non-crystalline Ga-Zn oxide of metal composition Ga:Zn = 1:5, O atom (bonded to 1 Ga and 3 Zn; 3.01 Å from the defect) at an O vacancy (charge +2; the missing O was bonded to 1 Ga and 2 Zn; nearest metals Zn at 2.2 Å, Zn at 2.3 Å, Ga at 2.7 Å, Ga at 3.1 Å and Zn at 3.3 Å) by r²SCAN (remark: not checked against measurements; a learned potential made the glass; includes a lasting rearrangement of the glass; without the cell's charged background, about 0.2 eV higher per unit of positive charge; with the core hole its sign may differ) → O 1s binding energy shift in the initial-state approximation, relative to the O mean in the pristine film 0.17 eV, ΔE_B(O 1s, initial state) with respect to the same site in the defect-free cell -0.10 eV
4-layer GaSe with AbbA CaaC AbbA BaaB stacking, sites lettered from the bottom, anions in capitals by r2SCAN+rVV10 → in-plane lattice parameter a constrained to the monolayer value 3.751 Å
surface-fluorinated (-111)-oriented monoclinic HfO2 (fluorine areal density 18.3 nm⁻²), C atom (bonded to 3 H, and to Hf of the surface) of intact adsorbed AlMe3, coverage 0.76 per nm² by HSE06 ΔSCF on r2SCAN+rVV10 geometries (remark: not checked against measurements; the surface is metastable, as it has a lower form; partly dissociated, with a bond stretched by over 18%; at best metastable, as a reacted form is lower; a bond of the surface opens) → ΔE_B(C 1s) relative to gaseous Me3Al (reference C bound to 3 H and Al) 0.76 eV
α-Ge, interstitial Ni atom, neutral by PBEsol (partly with r2SCAN force constants) + T-matrix (remark: not checked against measurements; the host's gap nearly or wholly closes in this functional; rough, as an atom is too loosely held to be harmonic; sensitive to a small gap between the defect's levels) → lowest-lying phonon scattering resonance frequency, phase-shift derived, sharp or broad 1.1 THz